free-standing (001) slab of polar orthorhombic (Pca21) HfO2 with 6 cation layers, polar c axis, 1 O replaced by 2 F apiece on each surface per 26 Å² cell, faces labeled by the as-cut polarization | r2SCAN+rVV10 (remark: not checked against measurements; the film left that phase as it relaxed, and what it became depends on the search) | excess normal force per unit width per face along the 5.01 Å cell edge (positive in tension) -1.90 N/m | half the slab's total excess 2D stress perpendicular to the 5.01 Å lattice vector (tensile positive) 2.14 N/m | magnitude of the excess shear stress per face along the 5.01 Å cell edge 1.01 N/m